DFT results

## Ba-Mg-Pb compound BaMgPb (P4/nmm)
PBE results
ΔHf: -0.5 eV per atom

## Th-Co-Au-Pb compound Th13Co8Au6Pb13 (R3)
r2SCAN results
ΔHf: -0.4 eV per atom

## Mg3Pd4Pt2Cu3 (P-4m2)
r2SCAN results
atomic volume: 14 Å^3/atom

## sodium manganese chloride Na2MnCl5 (C2/m)
r²SCAN+U results
total magnetic moment per atom: 0.0 Bohr magnetons per atom